Calculations on monoclinic PbSn2Ca3Te6 (C2/m, No. 12) (biaxially strained by +1% in the (001) plane) with DFT-PBEsol yield an E(ε) − E(0) of 1.688 meV/atom and a direction-averaged in-plane stress σ_ip (positive for tension) of 0.841 GPa.

With DFT (r2SCAN), we obtain for monoclinic ScInGe2O7 (C2, No. 5) a crystallographic density D_x of 4.949 g/cm³, a mean distance to the closest neighbouring atom of 1.810 Å, a lattice constant a of 6.658 Å, a cell length b of 8.752 Å, a lattice parameter c of 4.924 Å and a lattice parameter β (conventional cell) of 102.8 °.

Calculations on W3Rh (Immm) (on the lattice of W3Ag) with DFT-PBEsol yield a DOS near E_F (about ±0.2 eV) of 0.955 states/eV per atom, a mean Fermi velocity ⟨v_F⟩ of 3.432 10⁵ m/s, a ħω_p (directional average) of 5.081 eV and a product of resistivity and electron mean free path, averaged over directions of 8.437 10⁻¹⁶ Ω m².

Calculations on orthorhombic La4Se3S3 (Pmc21, No. 26) with rev-vdW-DF2 (remark: doubtful: it includes the strain energy of another functional's geometry) yield an E_form of -2.2 eV atom⁻¹.

With DFT (r2SCAN), we obtain for monoclinic Ga3LuSiGe3O14 (C2/m, No. 12) a crystallographic density D_x of 6.662 g/cm³, a mean distance to the closest neighbouring atom of 1.873 Å, a lattice constant a of 11.33 Å, a cell length b of 6.645 Å, a lattice parameter c of 6.766 Å and a lattice parameter β (conventional cell) of 123.3 °.

With r²SCAN+rVV10, we obtain for monoclinic HPbSeCl (C2/m, No. 12) a volume of 24 Å³/atom.

Calculations on orthorhombic CdK2FCl3 (Immm, No. 71) with SevenNet-l3i5 (machine-learned potential) yield a Debye temperature from elastic constants of 216.6 K.

Calculations on Ta3NbAs4S4 (Pm) with MACE-MPA-0 (machine-learned potential) yield a bulk modulus K of 118 GPa.